Computed values

compound & symmetry & case & theory & remark & result \\
\hline
NaIn$_{2}$I$_{3}$ & Immm & (010) in-plane biaxial strain of -1.5% & DFT (LDA) & - & mean clamped-ion dielectric constant 7.410; direction-averaged n(0) 2.722 \\
LiNbOsPb & F$\bar{4}$3m & - & N12 & doubtful & mean clamped-ion dielectric constant 27.64; direction-averaged n(0) 5.257 \\
Li$_{6}$SbAs & P$\bar{6}$m2 & superlattice period 1 + 1 & DFT-PBEsol & - & mean clamped-ion dielectric constant 8.044; direction-averaged n(0) 2.836 \\
CsKBi$_{2}$O$_{4}$ & C2 & - & DFT-PBEsol & - & mean clamped-ion dielectric constant 4.042; direction-averaged n(0) 2.010 \\
Na$_{2}$HgCl$_{4}$ & Cmmm & - & DFT-PBEsol & - & mean clamped-ion dielectric constant 3.060; direction-averaged n(0) 1.749 \\
FrLiHgSe$_{2}$ & I$\bar{4}$m2 & - & DFT-r2SCAN & doubtful & mean clamped-ion dielectric constant 5.849; direction-averaged n(0) 2.418 \\
CsH2P & Amm2 & - & DFT-PBEsol & - & mean clamped-ion dielectric constant 4.226; direction-averaged n(0) 2.056 \\
Hg$_{2}$Al$_{3}$GaSe$_{4}$ & Cm & - & DFT-r2SCAN & - & mean clamped-ion dielectric constant 6.219; direction-averaged n(0) 2.494 \\
Rb2Ca2SbBi & P4mm & -3% uniaxial strain along [100] & DFT-PBEsol & doubtful & mean clamped-ion dielectric constant 6.595; direction-averaged n(0) 2.568 \\
SrBeSbH & P3m1 & - & DFT-r2SCAN & - & mean clamped-ion dielectric constant 8.546; direction-averaged n(0) 2.923 \\
Au3TaSSe3 & R3m & - & DFT-PBEsol & doubtful & mean clamped-ion dielectric constant 8.381; direction-averaged n(0) 2.895 \\
HfTi$_{3}$Si$_{2}$C$_{6}$ & P3m1 & (0001) in-plane biaxial strain of -0.75% & DFT-PBEsol & doubtful & mean clamped-ion dielectric constant 17.53; direction-averaged n(0) 4.187 \\
Pb2AcNaSeS3 & Immm, no. 71 & - & DFT-PBEsol & doubtful & mean clamped-ion dielectric constant 11.00; direction-averaged n(0) 3.317 \\
K2MgGeS4 & I-42m & - & DFT (LDA) & - & mean clamped-ion dielectric constant 4.441; direction-averaged n(0) 2.107; birefringence Δn (n$_{e}$ − n$_{o}$) 0.130 \\
LuZn$_{2}$SbSO$_{5}$ & P1 & - & r²SCAN+D3(BJ) & - & mean clamped-ion dielectric constant 4.743; direction-averaged n(0) 2.178 \\
Zn3Se2Te & Imm2 & -3% biaxial strain in the (001) plane & DFT-PBEsol & doubtful & mean clamped-ion dielectric constant 8.086; direction-averaged n(0) 2.844 \\
RbTlInNbTe$_{4}$ & I222 & - & DFT-PBEsol & doubtful & mean clamped-ion dielectric constant 10.37; direction-averaged n(0) 3.220 \\
KNa$_{2}$Sc$_{3}$Se$_{6}$ & Cm & - & DFT-r2SCAN & - & mean clamped-ion dielectric constant 6.067; direction-averaged n(0) 2.463 \\
HgF$_{2}$ & Pnma & - & DFT-PBEsol & doubtful & mean clamped-ion dielectric constant 4.455; direction-averaged n(0) 2.111 \\
In4BiSb3S12 & Pm & - & DFT-r2SCAN & - & mean clamped-ion dielectric constant 7.998; direction-averaged n(0) 2.828 \\
CsRb$_{5}$Au$_{2}$C$_{8}$N$_{8}$ & P1 & - & DFT-r2SCAN & - & mean clamped-ion dielectric constant 2.530; direction-averaged n(0) 1.591 \\
Sc$_{3}$In$_{3}$Ga$_{2}$N$_{8}$ & P2/m & - & DFT-PBEsol & - & mean clamped-ion dielectric constant 9.591; direction-averaged n(0) 3.097 \\
Al$_{5}$PAsSb$_{3}$ & Imm2 & under 2 GPa pressure & DFT-PBEsol & doubtful & mean clamped-ion dielectric constant 10.82; direction-averaged n(0) 3.289 \\
CaTiF6 & Fm-3m & +1% uniaxial strain along [110] & N12 & - & mean clamped-ion dielectric constant 2.080; direction-averaged n(0) 1.442 \\
Ca6HfSe2S6 & Fm-3m & - & DFT-r2SCAN & - & mean clamped-ion dielectric constant 4.740; direction-averaged n(0) 2.177; birefringence Δn (n$_{e}$ − n$_{o}$) 0.000 \\
Ba$_{4}$P$_{2}$IBr & P2/m & - & DFT-PBEsol & doubtful & mean clamped-ion dielectric constant 6.020; direction-averaged n(0) 2.454 \\
HfSi$_{2}$Ge$_{3}$N$_{8}$ & C2/m & - & DFT-PBEsol & doubtful & mean clamped-ion dielectric constant 7.263; direction-averaged n(0) 2.695 \\
RbZnBiF6 & P312 & - & r²SCAN+D3(BJ) & - & mean clamped-ion dielectric constant 2.203; direction-averaged n(0) 1.484; birefringence Δn (n$_{e}$ − n$_{o}$) -0.103 \\
KAgF$_{6}$ & R$\bar{3}$m & under 1.5 GPa pressure & DFT-r2SCAN & - & mean clamped-ion dielectric constant 2.933; direction-averaged n(0) 1.712 \\
InGaV$_{2}$O$_{8}$ & C2/m & - & r²SCAN+D3(BJ)-ATM & - & mean clamped-ion dielectric constant 4.020; direction-averaged n(0) 2.005 \\
BeZn$_{2}$CdSeTe$_{3}$ & Pm & under 4 GPa pressure & HLE16 & - & mean clamped-ion dielectric constant 6.062; direction-averaged n(0) 2.462 \\
Zn4SiGeO8 & F-43m & - & DFT-r2SCAN & - & mean clamped-ion dielectric constant 3.872; direction-averaged n(0) 1.968; birefringence Δn (n$_{e}$ − n$_{o}$) 0.000 \\